DFT results

PBEsol on r²SCAN+rVV10 geometries gives a free-standing (001) film of 6 cation layers cut from monoclinic (P21/c) HfO2 (2×1 cell, bare, doped with 1 Si for Hf per 53 Å² cell, dopants in the middle layers) (remark: not checked against measurements) a ΔE_sol (reactant α-cristobalite, product m-HfO2) of 1.483 eV per Si and an unsigned change in vacuum-level step relative to the undoped film of 0.11 eV.